Calculated properties

According to PBEsol+DMFT, Ta2WMoN4 [P2/m] has a largest long-lived d-shell local moment in the paramagnetic state of 0.119 μ_B and a largest equal-time local magnetic moment of any d shell of 1.637 μ_B.

At the PBEsol+DMFT level, a neutral Mg-on-Mn antisite in Li2MgMnF6 [R3] (40-atom cell) shows a largest long-lived d-shell local moment in the paramagnetic state of 4.917 μ_B and a largest equal-time local magnetic moment of any d shell of 4.925 μ_B.

According to PBEsol+DMFT, a neutral vacancy on the Mn sublattice in MnRh4AuGa2 [No. 123] (32-atom cell) has a largest long-lived d-shell local moment in the paramagnetic state of 3.324 μ_B and a largest equal-time local magnetic moment of any d shell of 3.554 μ_B.

According to PBEsol+DMFT, CrFe5Pd2 [No. 139] has a largest long-lived d-shell local moment in the paramagnetic state of 1.498 μ_B, a largest equal-time local magnetic moment of any d shell of 2.266 μ_B and a quasi-particle mass in units of the bare band mass of 2.999.

At the PBEsol+DMFT level, neutral Rh on the In site in Zr2Rh2In [No. 127] (30-atom cell) shows a largest long-lived d-shell local moment in the paramagnetic state of 0.080 μ_B and a largest equal-time local magnetic moment of any d shell of 1.240 μ_B.

According to PBEsol+DMFT, a (110) slab of HfIrCoAl [No. 216] (4.3 Å film) has a largest long-lived d-shell local moment in the paramagnetic state of 0.181 μ_B, a largest equal-time local magnetic moment of any d shell of 1.430 μ_B and a quasi-particle mass in units of the bare band mass of 1.236.

At the PBEsol+DMFT level, a neutral vacancy on the Zr sublattice (next to 8 Fe and 6 Zr) in Zr3Fe2Rh [No. 123] (24-atom cell) shows a largest long-lived d-shell local moment in the paramagnetic state of 0.526 μ_B and a largest equal-time local magnetic moment of any d shell of 1.839 μ_B.

According to PBEsol+DMFT, RbMnI3 [No. 194] has a largest long-lived d-shell local moment in the paramagnetic state of 4.860 μ_B and a largest equal-time local magnetic moment of any d shell of 4.873 μ_B.

At the PBEsol+DMFT level, Mo at the Ru position in RuCuAl [No. 216] (12.5% Mo) shows a largest long-lived d-shell local moment in the paramagnetic state of 0.491 μ_B and a largest equal-time local magnetic moment of any d shell of 1.893 μ_B.

At the PBEsol+DMFT level, Au at the vanadium position (10-fold site) in SrV3O7 [No. 59] (16.7% Au) shows a largest long-lived d-shell local moment in the paramagnetic state of 1.021 μ_B and a largest equal-time local magnetic moment of any d shell of 1.643 μ_B.

According to PBEsol+DMFT, NbPd3 [No. 194] has a largest long-lived d-shell local moment in the paramagnetic state of 0.187 μ_B, a largest equal-time local magnetic moment of any d shell of 1.774 μ_B and a quasi-particle mass in units of the bare band mass of 1.146.

At the PBEsol+DMFT level, a neutral native C interstitial in Hf4Cr2CN5 [No. 164] (48-atom cell) shows a largest long-lived d-shell local moment in the paramagnetic state of 2.498 μ_B and a largest equal-time local magnetic moment of any d shell of 2.830 μ_B.

At the PBEsol+DMFT level, Pd5HgSe [P4/mmm] shows a largest long-lived d-shell local moment in the paramagnetic state of 0.022 μ_B and a largest equal-time local magnetic moment of any d shell of 0.680 μ_B.

At the PBEsol+DMFT level, La3Rh9B2Sb [No. 164] shows a largest long-lived d-shell local moment in the paramagnetic state of 0.151 μ_B and a largest equal-time local magnetic moment of any d shell of 1.231 μ_B.

At the PBEsol+DMFT level, Ti at the Hf position (site 2 of 2) in Hf5NbN6 [No. 155] (1 in 20) shows a largest long-lived d-shell local moment in the paramagnetic state of 0.086 μ_B and a largest equal-time local magnetic moment of any d shell of 1.592 μ_B.

According to PBEsol+DMFT, RhNi3Cu3 [No. 8] has a largest long-lived d-shell local moment in the paramagnetic state of 0.344 μ_B, a largest equal-time local magnetic moment of any d shell of 1.266 μ_B and a quasi-particle mass in units of the bare band mass of 1.927.

At the PBEsol+DMFT level, a (010) slab of double perovskite In2MnNiO6 (8.0 Å film) shows a largest long-lived d-shell local moment in the paramagnetic state of 2.966 μ_B and a largest equal-time local magnetic moment of any d shell of 3.151 μ_B.

According to PBEsol+DMFT, Co4Pt [No. 87] has a largest long-lived d-shell local moment in the paramagnetic state of 0.841 μ_B, a largest equal-time local magnetic moment of any d shell of 1.649 μ_B and a quasi-particle mass in units of the bare band mass of 2.300.

According to PBEsol+DMFT, K2NaMnCl6 [No. 87] has a largest long-lived d-shell local moment in the paramagnetic state of 4.051 μ_B and a largest equal-time local magnetic moment of any d shell of 4.137 μ_B.

According to PBEsol+DMFT, Zr3Pd4 [No. 148] has a largest long-lived d-shell local moment in the paramagnetic state of 0.019 μ_B and a largest equal-time local magnetic moment of any d shell of 0.812 μ_B.

According to PBEsol+DMFT, a (100) slab of SrCo2PAs [No. 107] (5.7 Å film) has a largest long-lived d-shell local moment in the paramagnetic state of 0.466 μ_B, a largest equal-time local magnetic moment of any d shell of 1.426 μ_B and a quasi-particle mass in units of the bare band mass of 1.539.

At the PBEsol+DMFT level, Ti2MnFeRh2Al2 [No. 115] shows a largest long-lived d-shell local moment in the paramagnetic state of 1.176 μ_B and a largest equal-time local magnetic moment of any d shell of 2.135 μ_B.

At the PBEsol+DMFT level, Ti substituting for Mo in D019 MoCo3 [P63/mmc] (1 in 6) shows a largest long-lived d-shell local moment in the paramagnetic state of 0.230 μ_B and a largest equal-time local magnetic moment of any d shell of 1.763 μ_B.

According to PBEsol+DMFT, Ti4CO5 [No. 2] has a largest long-lived d-shell local moment in the paramagnetic state of 0.110 μ_B and a largest equal-time local magnetic moment of any d shell of 1.390 μ_B.

According to PBEsol+DMFT, HfNi2As2 [No. 164] has a largest long-lived d-shell local moment in the paramagnetic state of 0.065 μ_B and a largest equal-time local magnetic moment of any d shell of 0.992 μ_B.

At the PBEsol+DMFT level, Ta2Nb3Fe [Cm] shows a largest long-lived d-shell local moment in the paramagnetic state of 0.383 μ_B, a largest equal-time local magnetic moment of any d shell of 1.861 μ_B and a quasi-particle mass in units of the bare band mass of 1.213.

According to PBEsol+DMFT, Co at the Cu position in TiCu2 [No. 227] (1 in 16) has a largest long-lived d-shell local moment in the paramagnetic state of 0.889 μ_B and a largest equal-time local magnetic moment of any d shell of 1.827 μ_B.

At the PBEsol+DMFT level, MnCo2Sn [No. 123] shows a largest long-lived d-shell local moment in the paramagnetic state of 3.530 μ_B and a largest equal-time local magnetic moment of any d shell of 3.681 μ_B.

At the PBEsol+DMFT level, Fe2Al [No. 141] shows a largest long-lived d-shell local moment in the paramagnetic state of 1.636 μ_B and a largest equal-time local magnetic moment of any d shell of 2.239 μ_B.

At the PBEsol+DMFT level, the (100) surface of Co2Pt [C2/m] (7.7 Å film) shows a largest long-lived d-shell local moment in the paramagnetic state of 1.573 μ_B, a largest equal-time local magnetic moment of any d shell of 1.898 μ_B and a quasi-particle mass in units of the bare band mass of 3.242.

According to PBEsol+DMFT, Pb at the vanadium position in Cs2VBr6 [No. 225] (1 in 4) has a largest long-lived d-shell local moment in the paramagnetic state of 1.121 μ_B and a largest equal-time local magnetic moment of any d shell of 1.746 μ_B.

According to PBEsol+DMFT, Fe2NiPt [No. 123] has a largest long-lived d-shell local moment in the paramagnetic state of 2.317 μ_B and a largest equal-time local magnetic moment of any d shell of 2.642 μ_B.